Simulation summary

[r2SCAN] columbite-type magnesium metavanadate (110) surface: surface energy per unit area = 0.81 J m⁻²
[r²SCAN+rVV10] Ti5AgSn3 (11-22) surface in P63/mcm, hexagonal: surface energy per unit area = 1.61 J m⁻²